Computed values

tetragonal Nb$_2$In [I4/mmm, No. 139] / PBEsol / density of states within about 0.4 eV of the Fermi level 0.897 states/eV per atom